Calculated properties

With r2SCAN, we obtain for trigonal LiAgTcCl6 (P-31c, trigonal) a mean Bader basin volume V_Bader of Li of 3.6 Å³, a mean Bader basin volume V_Bader of Ag of 19.4 Å³, a mean Bader basin volume V_Bader of Tc of 12.5 Å³ and a mean Bader basin volume V_Bader of Cl of 27.6 Å³. Calculations on tetragonal Ba2Ag4Sn3Sb (P-4m2, tetragonal) with r2SCAN yield a mean Bader basin volume V_Bader of Ba of 28.1 Å³, a mean Bader basin volume V_Bader of Ag of 24.3 Å³, a mean Bader basin volume V_Bader of Sn of 28.7 Å³ and a mean Bader basin volume V_Bader of Sb of 31.1 Å³. With r2SCAN, we obtain for Y4SbAsS2 (P2/m) a mean Bader basin volume V_Bader of Y of 15.9 Å³, a mean Bader basin volume V_Bader of Sb of 38.3 Å³, a mean Bader basin volume V_Bader of As of 33.4 Å³ and a mean Bader basin volume V_Bader of S of 29.1 Å³. Calculations on orthorhombic LaRuGe2 (Pnma, orthorhombic) with r2SCAN yield a mean Bader basin volume V_Bader of La of 21.9 Å³, a mean Bader basin volume V_Bader of Ru of 19.5 Å³ and a mean Bader basin volume V_Bader of Ge of 20.4 Å³. With r²SCAN+rVV10, we obtain for orthorhombic CsNaHfS3 (Cmcm, orthorhombic) a mean Bader basin volume V_Bader of Cs of 39.0 Å³, a mean Bader basin volume V_Bader of Na of 9.4 Å³, a mean Bader basin volume V_Bader of Hf of 13.6 Å³ and a mean Bader basin volume V_Bader of S of 35.5 Å³. With r2SCAN, we obtain for monoclinic Ta2Cr4Zn3C3 (C2/c, monoclinic) a mean Bader basin volume V_Bader of Ta of 14.4 Å³, a mean Bader basin volume V_Bader of Cr of 9.7 Å³, a mean Bader basin volume V_Bader of Zn of 15.0 Å³ and a mean Bader basin volume V_Bader of C of 9.9 Å³. Calculations on tetragonal Pt9ZnAl2 (P4/mmm, tetragonal) with r2SCAN yield a mean Bader basin volume V_Bader of Pt of 17.4 Å³, a mean Bader basin volume V_Bader of Zn of 9.8 Å³ and a mean Bader basin volume V_Bader of Al of 5.0 Å³. With r²SCAN+rVV10, we obtain for tetragonal Y4SnTe3 (I4/mmm, tetragonal) a mean Bader basin volume V_Bader of Y of 17.3 Å³, a mean Bader basin volume V_Bader of Sn of 42.7 Å³ and a mean Bader basin volume V_Bader of Te of 40.8 Å³. With r²SCAN+rVV10, we obtain for KNb2Cl11 (P-1) a mean Bader basin volume V_Bader of K of 21.0 Å³, a mean Bader basin volume V_Bader of Nb of 10.9 Å³ and a mean Bader basin volume V_Bader of Cl of 29.8 Å³. With r2SCAN, we obtain for monoclinic Co2Ni8Pd (C2/m, monoclinic) a mean Bader basin volume V_Bader of Co of 10.4 Å³, a mean Bader basin volume V_Bader of Ni of 10.7 Å³ and a mean Bader basin volume V_Bader of Pd of 14.5 Å³. Calculations on orthorhombic potassium metaphosphate (Pnma, orthorhombic) with r2SCAN yield a mean Bader basin volume V_Bader of K of 20.8 Å³, a mean Bader basin volume V_Bader of P of 2.9 Å³ and a mean Bader basin volume V_Bader of O of 18.1 Å³. With r2SCAN, we obtain for orthorhombic SrCa2 (Pmmn, orthorhombic) a mean Bader basin volume V_Bader of Sr of 41.3 Å³ and a mean Bader basin volume V_Bader of Ca of 50.0 Å³. With r2SCAN, we obtain for Sr2Ir2Zn3Ga (Cm) a mean Bader basin volume V_Bader of Sr of 19.9 Å³, a mean Bader basin volume V_Bader of Ir of 26.9 Å³, a mean Bader basin volume V_Bader of Zn of 18.9 Å³ and a mean Bader basin volume V_Bader of Ga of 19.8 Å³. Calculations on Mg5NiZn4 (P4/mmm) with r2SCAN yield a mean Bader basin volume V_Bader of Mg of 6.1 Å³, a mean Bader basin volume V_Bader of Ni of 24.7 Å³ and a mean Bader basin volume V_Bader of Zn of 27.5 Å³. With r2SCAN, we obtain for rhombohedral Ti2CAs (R3m, rhombohedral) a mean Bader basin volume V_Bader of Ti of 9.3 Å³, a mean Bader basin volume V_Bader of C of 13.4 Å³ and a mean Bader basin volume V_Bader of As of 21.1 Å³. With r2SCAN, we obtain for KSrCoH6 (F-43m) a mean Bader basin volume V_Bader of K of 18.2 Å³, a mean Bader basin volume V_Bader of Sr of 19.5 Å³, a mean Bader basin volume V_Bader of Co of 11.1 Å³ and a mean Bader basin volume V_Bader of H of 9.7 Å³. With r2SCAN, we obtain for Rb2EuGaSi4O12 (C2/c) a mean Bader basin volume V_Bader of Rb of 27.0 Å³, a mean Bader basin volume V_Bader of Eu of 15.4 Å³, a mean Bader basin volume V_Bader of Ga of 8.6 Å³, a mean Bader basin volume V_Bader of Si of 2.8 Å³ and a mean Bader basin volume V_Bader of O of 17.6 Å³. With r²SCAN+rVV10, we obtain for monoclinic La6GeSe3S2 (C2/m, monoclinic) a mean Bader basin volume V_Bader of La of 23.3 Å³, a mean Bader basin volume V_Bader of Ge of 34.4 Å³, a mean Bader basin volume V_Bader of Se of 33.2 Å³ and a mean Bader basin volume V_Bader of S of 29.1 Å³. Calculations on La2CoO5 (Pnma) with r²SCAN+U yield a mean Bader basin volume V_Bader of La of 18.7 Å³, a mean Bader basin volume V_Bader of Co of 8.7 Å³ and a mean Bader basin volume V_Bader of O of 14.6 Å³. With r2SCAN, we obtain for tetragonal UMn4Al8 (I4/mmm, tetragonal) a mean Bader basin volume V_Bader of U of 22.2 Å³, a mean Bader basin volume V_Bader of Mn of 17.3 Å³ and a mean Bader basin volume V_Bader of Al of 13.9 Å³. With r2SCAN, we obtain for cubic TaCrMnGa (F-43m, cubic) a mean Bader basin volume V_Bader of Ta of 15.6 Å³, a mean Bader basin volume V_Bader of Cr of 12.0 Å³, a mean Bader basin volume V_Bader of Mn of 13.1 Å³ and a mean Bader basin volume V_Bader of Ga of 14.2 Å³. Calculations on cubic Ce4As3 (I-43d, cubic) with r²SCAN+rVV10 yield a mean Bader basin volume V_Bader of Ce of 23.1 Å³ and a mean Bader basin volume V_Bader of As of 31.3 Å³. With r2SCAN, we obtain for cubic Pt7Zn (Fm-3m, cubic) a mean Bader basin volume V_Bader of Pt of 15.8 Å³ and a mean Bader basin volume V_Bader of Zn of 9.9 Å³. With r2SCAN, we obtain for orthorhombic Pr2Zn5Pb (Cmcm, orthorhombic) a mean Bader basin volume V_Bader of Pr of 22.2 Å³, a mean Bader basin volume V_Bader of Zn of 18.4 Å³ and a mean Bader basin volume V_Bader of Pb of 33.6 Å³. With r2SCAN, we obtain for monoclinic FrTa(PO4)2 (C2/m, monoclinic) a mean Bader basin volume V_Bader of Fr of 42.0 Å³, a mean Bader basin volume V_Bader of Ta of 8.8 Å³, a mean Bader basin volume V_Bader of P of 2.9 Å³ and a mean Bader basin volume V_Bader of O of 17.0 Å³. With r2SCAN, we obtain for monoclinic Sr2Pt2Ge (C2/c, monoclinic) a mean Bader basin volume V_Bader of Sr of 18.9 Å³, a mean Bader basin volume V_Bader of Pt of 27.9 Å³ and a mean Bader basin volume V_Bader of Ge of 23.4 Å³. With r2SCAN, we obtain for La2Ni15Ag2 (R-3m) a mean Bader basin volume V_Bader of La of 19.0 Å³, a mean Bader basin volume V_Bader of Ni of 12.4 Å³ and a mean Bader basin volume V_Bader of Ag of 14.9 Å³. Calculations on monoclinic KWF5 (C2/c, monoclinic) with r²SCAN+U yield a mean Bader basin volume V_Bader of K of 19.8 Å³, a mean Bader basin volume V_Bader of W of 11.7 Å³ and a mean Bader basin volume V_Bader of F of 16.9 Å³. With r2SCAN, we obtain for Hf3NiIr2ZnGa2 (Amm2) a mean Bader basin volume V_Bader of Hf of 13.1 Å³, a mean Bader basin volume V_Bader of Ni of 15.2 Å³, a mean Bader basin volume V_Bader of Ir of 23.2 Å³, a mean Bader basin volume V_Bader of Zn of 14.5 Å³ and a mean Bader basin volume V_Bader of Ga of 15.3 Å³. With r2SCAN, we obtain for monoclinic Sc8P4S3 (C2/m, monoclinic) a mean Bader basin volume V_Bader of Sc of 12.7 Å³, a mean Bader basin volume V_Bader of P of 27.4 Å³ and a mean Bader basin volume V_Bader of S of 25.5 Å³. Calculations on monoclinic C2H6Cd (P21/c, monoclinic) with r²SCAN+rVV10 yield a mean Bader basin volume V_Bader of Cd of 22.4 Å³, a mean Bader basin volume V_Bader of C of 12.7 Å³ and a mean Bader basin volume V_Bader of H of 6.9 Å³. Calculations on CoIr2Al3 (P4/mmm) with r2SCAN yield a mean Bader basin volume V_Bader of Co of 17.3 Å³, a mean Bader basin volume V_Bader of Ir of 22.9 Å³ and a mean Bader basin volume V_Bader of Al of 4.5 Å³.